With HSEsol, we obtain for Mg2CdTe3 in Cc a theoretical least direct gap of 2.64 eV, a theoretical band gap with spin-orbit coupling of 2.35 eV, a density of 4.51 g/cm³ and an energy above competing phases of 2 meV/atom.